Computed values

HSE06 ΔSCF on r2SCAN geometries gives an O atom (neighbours Zn at 1.89 Å (which has 4 O), Zn at 2.01 Å (4 O), In at 2.07 Å (5 O)) in low-density amorphous InGaZnO₄ (4.75 g/cm³) (defect-free, quenched sample 7) (remark: not checked against measurements; a learned potential made the glass) a core-level O 1s binding-energy shift (relative to its element's mean in the defect-free film) of -0.62 eV.
PBEsol gives 1/2⟨110⟩ edge dislocation with an O interstitial in Al (Fm3̄m, cubic) (Burgers vector 1/2⟨110⟩, line along ⟨112⟩, glide plane (111), one defect per 9.8 Å of line) a distance from O to its nearest atom (in the bulk) of 1.88 Å and a Löwdin charge of O (in the bulk) of -0.74 e.
HSE06-D3(BJ)//r2SCAN+rVV10 gives the reaction Ni(THF)2* + 2 Cl* → Ni vacancy + NiCl2(THF)2(g) at a top Ni atom (originally bonded to 5 Cl) on NiCl2(10-14) (1.44 nm² cell) (remark: not checked against measurements) a desorption energy of the etch product of 2.35 eV.
r2SCAN+rVV10 predicts that a wurtzite Al₀.₆₇Sc₀.₃₃N(0001) film sandwiched between C-terminated TaC(111) electrodes under short-circuit conditions (8 cation planes thick, ordered alloy with zigzag chains of the rarer cation, rock-salt TaC strained to fit the film, abrupt single-domain model) (remark: not checked against measurements) has an out-of-plane polarization in the film's middle as a share of the bulk's of 102 %.
ωB97M-V/SMD//B3LYP-D4 gives Si-Si bond cleavage in Si(OH)₃-SiH₃ (a cluster model of silicon) by HCl in aqueous solution (3 further explicit waters, etchant at 1 mol/L, its parts already together, direct path with no adduct) (remark: this method missed its lab check) a Gibbs energy barrier at 25 °C (largest rise from the reactants or any minimum reached first) of 120.7 kJ/mol and a log10 of the Eyring rate per bond in s⁻¹ (25 °C, 1 mol/L of preassociated etchant) of -8.3.
HSE06 + Boltzmann transport with a constant mean free path gives Zr₅CuBi₃ (P6₃/mcm, hexagonal) (r2SCAN structure) (remark: not checked against measurements) a transverse orbital magnetoresistance Δρ/ρ (averaged over three axes, with field times mean free path at 100 T nm) of 3.1 %, a transverse orbital magnetoresistance Δρ/ρ (averaged over three axes, with field times mean free path at 1000 T nm) of 60 %, a longitudinal orbital magnetoresistance Δρ/ρ (averaged over three axes, with field times mean free path at 100 T nm) of 1.5 % and a longitudinal orbital magnetoresistance Δρ/ρ (averaged over three axes, with field times mean free path at 1000 T nm) of 21 %.
r2SCAN on r2SCAN+rVV10 geometries gives an O atom (bonded to C; one of 3 alike) of intact adsorbed Mo(CO)6 on uncovered (110) face of tungsten (coverage 0.88 per nm²) (remark: at best metastable, as a reacted form is lower) a Bader charge of O (ground state) of -1.12 e and a range of the initial-state O 1s shifts over the like atoms (highest less lowest) of 0.10 eV.
r2SCAN ΔSCF on r2SCAN+rVV10 geometries predicts that a surface O atom (bonded to 3 Al, and to Al of the adsorbate; 0.1 Å below the adsorbate-free surface's top heavy atom) beside intact adsorbed AlEt3 on bare (0001) surface of α-Al₂O₃ (coverage 0.73 per nm²) (remark: its lab check passed, but had no case like this; at best metastable, as a reacted form is lower) has a core-level O 1s binding energy (from the vacuum level of the adsorbate-free surface, calibrated to one measured line) of 536.23 eV, a core-level O 1s binding-energy shift (relative to the substrate's own line) of 0.89 eV, an initial-state part of the O 1s shift (relative to the substrate's own line) of 0.71 eV and a final-state (screening) part of the O 1s shift (relative to the substrate's own line) of 0.18 eV.